DFT results

When Rh3NiGa2 (space group P-3m1) (+1.5% shear strain between [0001] and [11-20]) is calculated with PBEsol (remark: without LO-TO splitting), the highest-frequency Γ mode without LO–TO splitting is 248 1/cm.
When rhombohedral ordered Cd0.75Zn0.25Se0.25Te0.75 (space group R3m) is calculated with Stillinger-Weber (force field) (remark: without LO-TO splitting), the highest-frequency Γ mode without LO–TO splitting is 287 1/cm.
We ran HSE06 on rhombohedral V2CGa (space group R-3m) (remark: without LO-TO splitting) and found that its highest-frequency Γ mode without LO–TO splitting is 727 1/cm.
We ran HSE06 on hexagonal BaHOBr (space group P63mc) (remark: without LO-TO splitting) and found that its highest-frequency Γ mode without LO–TO splitting is 3802 1/cm.